Calculated properties

When amorphous Se47Sb22Si19Ge12 is calculated with r²SCAN with HSE06's shift (remark: a learned potential made the glass; this method failed a lab check: Tauc gap, between like materials), the calculated optical band gap E_g from the Tauc plot is 1.11 eV.
We ran r²SCAN with HSE06's shift on amorphous B70Al30 oxide (remark: a learned potential made the glass) and found that its calculated optical band gap E_g from the Tauc plot is 7.32 eV and its index of refraction at 633 nm is 1.525.